DFT results

With DFT-r2SCAN, we obtain for cesium lithium gallium oxide (Cs2Li3GaO4) in Ibam, #72 (element: Li) a volume occupied by the most loosely bound lithium atom of 3.3 Å³ and a change in total magnetization of the cell upon extraction of one lithium atom of 1 Bohr magnetons.
Calculations on the (012) surface of MoFeSi in Pnma with DFT-r2SCAN yield a specific surface energy of 2.37 J m⁻².